DFT results

monoclinic C12H10O2PbS2 (P21/c) by r²SCAN+rVV10 → bulk elastic modulus 27 GPa
tetragonal Pt2LaSi2 (P4/nmm) by r2SCAN → occupation n_5d per La atom 2.3, centroid of the occupied La 5d PDOS (EF = 0) -2.99 eV, occupation n_4f per La atom 0.2, centroid of the occupied La 4f PDOS (EF = 0) -2.40 eV, occupation n_5d per Pt atom 8.9, centroid of the occupied Pt 5d PDOS (EF = 0) -4.25 eV